According to DFT (r2SCAN), substitutional cobalt on the nickel site (Co_Ni) (site 5 of 5) in PtNi₁₂Sb₃ (platinum nickel antimonide) (No. 123) (8.33% Co-doped) (remark: doubtful: the cells may be in different spin or electronic states, so their differences needn't come from the stated change) has a lattice parameter a of 3.681 Å, a c of 14.67 Å, a mean distance between the dopant and its 12 nearest neighbours of 2.606 Å and a relative change in mean atomic volume of 0.604 %.
According to BEEF-vdW, the (100) surface of MnAu3 (I4/mmm) (6.0 Å film) (remark: doubtful) has a spin polarization ratio near the Fermi energy of -25.04 %.
At the DFT (r2SCAN) level, Ba2TiRuO6 (I4/mmm) shows a lattice parameter a of 5.652 Å and a c of 7.997 Å.
According to r2SCAN+rVV10, Co₅Sn₇ intermetallic (No. 107) has a density of states within about 0.4 eV of the Fermi energy of 0.555 states/eV per atom.
According to vdW-DF3-opt2, the (1 0 0) surface plane of Al4 As1 Ga1 Sb4 (No. 44) (8.6 Å slab) has a computed min. direct gap of 0.881 eV.
According to HISS, the (1 1 0) surface plane of Mg₄Ag₅Bi intermetallic (No. 123) (7.1 Å slab) (remark: doubtful: it includes the strain energy of another functional's geometry) has a specific surface energy of 0.71 J/m^2.
At the WC level, the (11-20) surface plane of Ti₂CuAl₄ intermetallic (No. 160) (7.0 Å slab) shows a density of states within about 0.2 eV of the Fermi energy of 0.823 states/eV per atom.
At the DFT-PBEsol level, substitutional palladium on the hafnium site (Pd_Hf) in Hf₂Si (dihafnium silicide) (No. 140) (site fraction 1/16) shows a density of states within about 0.4 eV of the Fermi energy of 0.572 states/eV per atom.
According to r2SCAN+rVV10, Hf₄Fe intermetallic (No. 87) (remark: doubtful: it includes the strain energy of another functional's geometry) has a formation energy per atom of 0.00 eV/atom.
According to hybrid DFT (HSE06), the (110) surface of VRu2Ga (Fm-3m) (6.3 Å film) (remark: doubtful: it includes the strain energy of another functional's geometry) has a specific surface energy of 2.93 J/m^2.
At the DFT (LDA) level, the (10-10) surface of TiTaAl (P63/mmc) (7.9 Å film) (remark: doubtful: it includes the strain energy of another functional's geometry) shows a specific surface energy of 2.79 J/m^2.
At the r2SCAN+D3(BJ) level, 3R-NbSe2 (R3m) shows a density of states within about 0.4 eV of the Fermi energy of 0.714 states/eV per atom.
According to DFT-PBEsol, a neutral Ga-on-Al antisite (next to 2 P and 2 Sb) in Ga3Al2P4Sb (Imm2) (50-atom cell, from the pure elements) has a defect formation energy of 0.15 eV.
At the hybrid DFT (HSE06) level, the (1 1 0) surface plane of SrLa₄Ag₅ intermetallic (No. 123) (10.7 Å slab) shows a density of states within about 0.2 eV of the Fermi energy of 0.784 states/eV per atom.
At the GFN1-xTB (tight binding) level, neutral carbon in an interstitial position (Cᵢ) in Pt₃Se₄ (platinum selenide) (No. 166) (supercell of 28 atoms) shows a density of states within about 0.4 eV of the Fermi energy of 0.415 states/eV per atom.
At the DFT (r2SCAN) level, Yb₄Ni₈Sn₃Pb intermetallic (No. 123) (remark: doubtful: the average over energy may be far from the value at the Fermi level itself, and can even change the other way) shows a density of states within about 0.4 eV of the Fermi energy of 3.636 states/eV per atom.